Calculated properties

Task: estimate the RPBE//rev-vdW-DF2 result for NbCl$_{5}$ adsorbed on silicon-terminated NbSi$_{2}$(10$\bar{1}$2) after deposition of 13.7 at./nm² of silicon (1.53 nm² cell) (remark: the same calculation in rev-vdW-DF2 missed its lab check on clean surfaces; a ligand has nearly left the adsorbed molecule; it may split as it lands; the layer has a lower arrangement that the search missed; the clean surface was searched harder than the layer).
Answer: shift in adsorption energy vs. the clean surface (positive if weaker) 0.45 eV

Task: estimate the PBEsol + transition-state theory with r2SCAN vibrations result for the Si adatom on the terminating Si layer of C11b-phase MoSi$_{2}$(112) (top atoms shifted to the lowest form found in the cut's own cell) (remark: the same calculation in r2SCAN missed its lab check on pure metals' adatoms; may depend on the cell's size; this form of the face wouldn't be stable in equilibrium).
Answer: log10 of the defect diffusion coefficient in cm²/s at 300 °C perpendicular to [11$\bar{1}$] -8.3

Task: estimate the r2SCAN+rVV10 result for the band of the symmetric C-H stretch of CH2 bonded to C and three Ru (one mode per cell) at the reacting site before the step ZnEt* → Zn* + Et* (earlier: ZnEt2 dissociates at its bond to Et) on bare (0001)-oriented Ru (1.0 nm² cell) (remark: not checked against measurements).
Answer: I$_{IR}$ per cell (E ⊥ surface) 2.1 km/mol

Task: estimate the rev-vdW-DF2 result for solid In2(C7H17N2O)2(Me)4 (C7H17N2O has SMILES CN(C)CC([O-])CN(C)C) (molecular crystal, space group P-1, 1 formula unit per primitive cell, an ordered model of a disordered crystal) (remark: this method missed its lab check on differences between like compounds; melting and decomposition are ignored; this method overstates metal-organics' vapor pressures, on average over tenfold; a very soft mode may overstate the entropy and pressure; this functional's sublimation energies depend on the pseudopotentials).
Answer: vapour pressure at 150 °C expressed as log₁₀(p/Pa) 0.2

Q: What does DFT-PBEsol give for an ordered substitutional alloy with Ti occupying 1/16 of the Cu sites in copper [Fm$\bar{3}$m, no. 225] (neutral Cu15Ti cell of symmetry Im-3m, in tension along [110], other stresses relaxed)?
A: The tensile Cauchy stress σ at a strain of 1% is 1.32 GPa, the tensile Cauchy stress σ at a strain of 2.5% is 2.87 GPa, the tensile Cauchy stress σ at a strain of 5% is 4.49 GPa, the tensile Cauchy stress σ at a strain of 6.2% is 4.72 GPa, the tensile Cauchy stress σ at a strain of 7% is 4.78 GPa and the tensile Cauchy stress σ at a strain of 7.5% is 4.77 GPa.

Task: estimate the HSE06 on r2SCAN+rVV10 geometries result for antipolar orthorhombic (Pbca) HfO2 with Sr on 6.25% of the cation sites and compensating vacancies on 3.12% of the O sites (clamped to the polar phase's (001) plane at -2% biaxial strain, in its own lowest orientation, one quasi-random Hf30Sr2O62 cell) (remark: not checked against measurements).
Answer: calculated E$_{gap}$ (counting any defect levels) 5.85 eV

Q: What does RPBE//r2SCAN+rVV10 give for the reaction H2O(g) → OH* + H* (dissociative adsorption; OH goes to the Ge adatom and H to the Ge rest atom) at an adatom and the nearest rest atom (bare Ge and bare Ge) on unpassivated Ge(111)-2×2 surface with germanium adatoms (1.66 nm² cell) (remark: r2SCAN+rVV10 missed its lab check on barriers)?
A: The activation energy from the adsorbed state is 0.85 eV, the apparent activation energy (TS relative to the separated reactants) is 0.81 eV and the ΔE‡_rev is 1.10 eV.

Q: What does optB88-vdW on rev-vdW-DF2 geometries give for an ordered monolayer of the thiol C10H5F17S (R-SH → RS* + ½ H2, R = 1H,1H,2H,2H-perfluorodecyl) on bare TiC(100) (3.06 molecules per nm², 2 per cell) (remark: not checked against measurements)?
A: The grafting energy per molecule from the vapour onto the ungrafted surface (favourable when negative) is -1.88 eV.

Q: What does r2SCAN on HSE06 geometries give for an iron atom occupying a germanium lattice site (Fe$_{Ge}$) in rutile germania [P4$_{2}$/mnm, no. 136] (charge +1, spin 3/2, about D2h symmetry, nucleus: O with 1 Fe at 1.88 Å and 2 Ge at 1.91 Å, 1.88 Å from the atom with the most spin, mean of 2 alike)?
A: The ¹⁷O quadrupole coupling constant is 8.17 MHz and the Voronoi atomic spin population ρ is 0.021 electrons.

Q: What does PBE0-D3(BJ)/SMD//B3LYP-D4 give for scission of the Si–P linkage in SiF$_{3}$–PH$_{2}$ (cluster representing Si:P) by the HF$_{2}$⁻ anion in water (3 further explicit waters, etchant at 1 mol/L, associative path) (remark: this method missed its lab check)?
A: The G$_{rel}$ of the product complex (25 °C, reference: infinitely separated reactants) is -101.8 kJ mol⁻¹.

Q: What does r2SCAN+rVV10 give for the removal of one surface atom as GeO(g) on Si$_{0.5}$Ge$_{0.5}$(100)-p(2×2) buckled dimers + 13.1 O/nm² (adsorbed on the bare surface) (1.23 nm² cell) (remark: not checked against measurements; a rebuilt layer, which a real surface needn't reach; an upper bound; one random arrangement of the alloy)?
A: The energy of removal at the most favourable site found, using surface ligands where any are needed is 5.57 eV.

Task: estimate the DFT-HSE06 result for an iridium atom occupying a gallium lattice site (Ir$_{Ga}$) in zinc-blende gallium phosphide (net spin 3 μB at charge -1 and 2 μB at charge -2) (remark: the spin is unsure; such barriers missed their lab check, and real ones can be far lower).
Answer: Marcus barrier for electron capture in charge state -1 0.05 eV

Q: What does rev-vdW-DF2 give for an ordered monolayer of the alkyne C12H5F17 (R-C≡CH → RCC* + ½ H2, R = 1H,1H,2H,2H-perfluorodecyl) on Au(111) (clean surface) (3.43 molecules per nm², 1 per cell) (remark: this kind of calculation missed its lab check; without the herringbone reconstruction)?
A: The monolayer thickness (top atom of the uncoated surface to top atom of the molecules, excluding H) is 13.7 angstrom.

Q: What does LAK on r2SCAN geometries give for an In atom (bonded to 5 O; 3.47 Å from the defect) at interstitial H (charge -1; as H on metal; nearest metals In at 1.8 Å, In at 3.1 Å, In at 3.4 Å, In at 3.5 Å and In at 3.5 Å) in amorphous InGaZnO_x (In/Ga/Zn molar ratio 4/1/1) (remark: such values missed their lab check, which had only other elements; a learned potential made the glass; usually not the lowest form at this charge)?
A: The ¹¹⁵In nuclear quadrupole coupling constant (C_Q) is 264 MHz.

Task: estimate the RPBE//r2SCAN+rVV10 result for the reaction Te (adatom) + P (top layer) → Te (top layer) + P (adatom) (an adatom's exchange into the top layer) on GaP(110) clean surface (1.25 nm² cell) (remark: not checked against measurements).
Answer: activation barrier, largest rise from a minimum to a saddle 0.96 eV and E$_{a}$,rev (largest minimum-to-saddle rise) 0.49 eV

Task: estimate the DFT-PBEsol result for the band of the bend of OH bonded to Hf and Si (mixed with the Si-O stretch of OH bonded to Si; bend of OH bonded to Si; the higher in wavenumber of 2 such; 2 modes per cell) at the reacting site before the step Hf-O-H* + HfCl4 → Hf-O-HfCl3* + HCl (earlier: HfCl4 binds at O-H and loses Cl as HCl, then H2O replaces the grafted group's Cl with OH, releasing HCl (three times)) on α-cristobalite SiO2(101) with 4.9 single silanols per nm² (1.6 nm² cell) (remark: such values missed their lab check in r2SCAN+rVV10).
Answer: intensity-weighted centroid of the harmonic frequencies 973 cm⁻¹